Simulation summary

SrRh2SiAs (No. 107) by MS-B86bl → density of states within about 0.2 eV of the Fermi level 0.491 states/eV per atom